Computed values

vacant O site near the boundary between non-crystalline SiO2 and non-crystalline InGaZnO4 (model 2) (within a-SiO2, 2.9 Å beyond interface 1, first shell of 2 Si) was studied in HSE06 (remark: one site in one model; shallow levels aren't counted; includes a wider rearrangement of the stack; the carrier is trapped on other atoms nearby), where its equilibrium trap charge state with EF at Ev of a-InGaZnO4 equals 2 e and its stable defect charge for the Fermi level at the bottom of the conduction band of amorphous InGaZnO4 equals 0.00 e.

Within HISS, an O vacancy with added N near the interface of amorphous Al2O3 on amorphous InGaZnO4 (2.4 Å into the amorphous InGaZnO4 from interface 1) (remark: one site in one model; shallow levels aren't counted; a nearby site is lower; a lower state of another sort isn't counted; includes a wider rearrangement of the stack; its depth differs with its charge) is found to have an equilibrium trap charge state with EF at Ev of a-InGaZnO4 of 3 e and a stable defect charge for the Fermi level at the bottom of the conduction band of amorphous InGaZnO4 of -1 e.